Calculated properties

compound  case  theory  remark  reaction threshold energy from thermochemistry at 0 K [eV]
gas-phase dissociative ionization e⁻ + Ni(C2Me2)(CO)3 → Ni(C2Me2)(CO)2⁺ + CO + 2 e⁻  C2Me2: 2-butyne  r2SCAN-D4//ωB97X-D3(BJ)  not checked against measurements; the double hybrid and the other functionals disagree  8.54
gas-phase dissociative ionization e⁻ + BMe2(NHtBu) → BMe(NHtBu)⁺ + CH3 + 2 e⁻  -  ωB97M-V//ωB97X-D3(BJ)  not checked against measurements  9.78
the gas-phase dissociative electron attachment e⁻ + GaCl2(dmae) → GaCl2 + dmae⁻  dmae: 2-dimethylaminoethoxo  ωB97M-V//ωB97X-D3(BJ)  not checked against measurements  3.03
gas-phase dissociative ionization e⁻ + MoO2Cl2(NMe3) → MoOCl2(NMe3)⁺ + O + 2 e⁻  -  PBE0-D3(BJ)//ωB97X-D3(BJ)  not checked against measurements  12.37
reaction TaF₃(OH)(g) + e⁻ → TaF₃⁺(g) + OH(g) + 2e⁻  -  r2SCAN-D4//ωB97X-D3(BJ)  not checked against measurements  12.90
reaction SbOF₂(g) + e⁻ → SbOF⁻(g) + F(g)  -  PBE0-D3(BJ)//ωB97X-D3(BJ)  not checked against measurements  1.33
dissociative electron attachment to gas-phase Hf(O)H₂ yielding O⁻ and HfH₂  -  ωB97M-V//ωB97X-D3(BJ)  not checked against measurements; spin-contaminated  6.32
gas-phase ion-pair formation e⁻ + GeMe2(iPr) → GeMe2⁻ + iPr⁺ + e⁻  -  B2GP-PLYP-D3(BJ)//ωB97X-D3(BJ)  not checked against measurements  8.63